{"compound": "ZrAu2", "space_group": "I4/mmm", "system": "(100) surface, 3.5 Å film", "method": "MACE-MPA-0 (machine-learned potential)", "γ_surf [J m-2]": 1.37}
{"compound": "orthorhombic platinum tin telluride PtSnTe", "space_group": "Pca21, No. 29", "method": "DFT-PBEsol", "average DOS within approximately ±0.4 eV of the Fermi level [states/eV per atom]": 0.149}